diamond cubic Si (space group Fd-3m, #227), B_{Si}–Pt_{Si} center, charge -1, Cs symmetry, atom: the defect's B, with 3 Si and 1 Pt as neighbours / DFT-r2SCAN / largest eigenvalue of the on-site force-constant matrix (all other atoms held fixed) 16.5 eV/Å² / on-site force constant along the intermediate principal axis (all other atoms fixed) 9.99 eV/Å² / smallest eigenvalue of the on-site force-constant matrix with all other atoms held fixed 8.67 eV/Å²